First-principles data

r²SCAN+rVV10 predicts that MgGeO3 (P21/m) has a bulk modulus of 70 GPa. In experiments on MgGeO3 (ilmenite, R-3), the bulk modulus is 195 GPa (powder, isothermal, diamond anvil cell XRD).
r²SCAN predicts that orthorhombic Nb5Ta (Cmmm) has a bulk modulus of 180 GPa.